Computed values

We ran DFT (r2SCAN) on intermetallic Ba2Ag3Sn5 in P-4m2 and found that its distance between the nearest silver and tin atoms is 2.77 Å, its distance between nearest silver atoms is 2.81 Å, its distance between nearest tin atoms is 3.01 Å and its distance between the nearest barium and silver atoms is 3.62 Å.